* Sc₃Ir₂Cu intermetallic (P4/mmm): r²SCAN ρ(300 K) 13 uOhm cm
* Ti₂WCu intermetallic (P4/mmm), lattice fixed to that of Ti₂WAl: PBEsol ρ(300 K) 33 uOhm cm
* Sc2S (P-3m1), on the lattice of Sc2Se: PBEsol ρ(300 K) 58 uOhm cm
* barium aluminum silver silicide BaAl₂AgSi (I4mm): PBEsol ρ(300 K) 25 uOhm cm
* yttrium zirconium phosphide YZrP₂ (R3̄m): PBEsol ρ(300 K) 20 uOhm cm
* Rh₃In intermetallic (Pm3̄m): PBEsol ρ(300 K) 25 uOhm cm
* TaIr₇ intermetallic (Fm3̄m): PBEsol ρ(300 K) 10 uOhm cm
* Y₃AgZn₂ intermetallic (P4/mmm): r²SCAN ρ(300 K) 47 uOhm cm